First-principles data

| Crystal | System | Method | Remark | Result |
|---|---|---|---|---|
| Hf₀.₇₅Zr₀.₂₅O₂ (polar orthorhombic Pca2₁) doped with Gd on 6.25% of the cation sublattice and charge-balanced by vacancies on 1.56% of O sites | stress-free, one quasi-random Hf23Zr7Gd2O63 cell, lowest unconstrained path found for polarization reversal in 32 formula units | DFT (PBEsol) | not checked against measurements | polarization reversal barrier 47.8 meV per formula unit |
| In–O bond cleavage in In(OH)F(H₂O)-OIn(OH)₂(H₂O) (a cluster model of In₂O₃) by HCl in aqueous solution | 3 further explicit waters, etchant at 1 mol/L, its parts already together, a path on which the metal first binds the new group | r2SCAN-D4/SMD//B3LYP-D4 | this method missed its lab check; the change with temperature is unreliable; the metal has fewer neighbors than in many solids, so may react far more easily than its film; the metal may hold too few waters; ωB97M-V's barriers on metals are below measured ones; forms with a further bridge, which can be much lower, were left out | lg(k/s⁻¹) per bond from Eyring theory at 80 °C and c(preassociated etchant) = 1 mol/L 7.5 |
| amorphous gallium-zinc oxide (5:1 Ga:Zn) | Ga atom (bonded to 4 O; 3.94 Å from the defect) (the higher in coupling of 2 such) at an O vacancy (charge +2; the missing O was bonded to 3 Ga; nearest metals Ga at 2.1 Å, Ga at 2.6 Å, Ga at 2.7 Å, Ga at 2.9 Å and Ga at 3.8 Å) | LAK on r2SCAN geometries | such values missed their lab check; a learned potential made the glass; includes a lasting rearrangement of the glass | ⁷¹Ga C_Q 23.9 MHz |
| hexagonal GaN | Nb_Ga, in its lowest form at each charge | HSEsol | not checked against measurements | relaxation volume ΔV_rel of the 0 charge state 6.5 Å^3; rate of change of formation energy with (001) in-plane biaxial tensile strain at charge 0 -191 meV/%; dE_f/dε (uniaxial stress ∥ [100], tensile ε > 0, q = 0) -64 meV/% |